Computed values

DFT (PBE) gives the (11-20) surface of Ti2AlN (P63/mmc) (6.0 Å film) a surface energy of 2.19 J/m2. DFT-LDA gives C1 S1 Si1 Zn1 (11-20) (R3m, No. 160) (9.9 Å slab) (remark: doubtful: it includes the strain energy of another functional's geometry) a surface energy of 1.07 J/m2. DFT-LDA gives ordered In0.5Al0.5P0.25As0.75 (010) (Cm, No. 8) (6.1 Å slab) a surface energy of 0.80 J/m2. DFT-LDA predicts that the (110) face of potarite (PdHg) (P4/mmm, No. 123) (6.3 Å slab) has a surface energy of 1.17 J/m2. In experiments on V (bcc, Im-3m), the mean surface energy is 2.5 J/m². r2SCAN meta-GGA gives vanadium (110) (Im-3m, No. 229) (12.6 Å slab) (remark: doubtful: it includes the strain energy of another functional's geometry) a surface energy of 2.66 J/m2. SCAN gives the (001) surface of FeB-type HfSi (Pnma) (10.5 Å film) (remark: doubtful: it includes the strain energy of another functional's geometry) a surface energy of 2.52 J/m2. PET-OMAD-S (machine-learned potential) predicts that Mo3 Te3 Tl1 (0001) (P63/m, No. 176) (9.1 Å slab) has a surface energy of 0.85 J/m2. SevenNet-0 (machine-learned potential) gives the (100) surface of orthorhombic MgGeN2 (Pna21) (5.5 Å film) a surface energy of 1.46 J/m2. PBE+D3+U gives the (10-10) surface of wurtzite ZnO (P63mc) (8.4 Å film) (remark: doubtful: it includes the strain energy of another functional's geometry) a surface energy of 1.22 J/m2. r2SCAN meta-GGA gives ordered In0.4Ga0.4Al0.2As (11-20) (R3m, No. 160) (8.3 Å slab) (remark: doubtful: it includes the strain energy of another functional's geometry) a surface energy of 0.62 J/m2. DFT (PBEsol) predicts that the (110) surface of RuGe (Pm-3m) (8.5 Å film) has a surface energy of 1.59 J/m2. SevenNet-0 (machine-learned potential) gives Hf1 N2 W1 (10-10) (P-3m1, No. 164) (5.0 Å slab) a surface energy of 0.58 J/m2. PET-MAD-S 1.6 (machine-learned potential) gives rhombohedral lanthanum aluminate (11-20) (R-3c, No. 167) (5.4 Å slab) a surface energy of 1.45 J/m2. revPBE gives H1 Sn1 V1 (11-20) (P-6m2, No. 187) (8.1 Å slab) (remark: doubtful: it includes the strain energy of another functional's geometry) a surface energy of 1.08 J/m2. DFT (PBEsol) predicts that Al5 Ni1 (001) (P2/m, No. 10) (6.5 Å slab) has a surface energy of 1.02 J/m2. r2SCAN meta-GGA gives ordered Zn0.5Hg0.5Se0.5Te0.5 (11-20) (R3m, No. 160) (6.4 Å slab) a surface energy of 0.17 J/m2.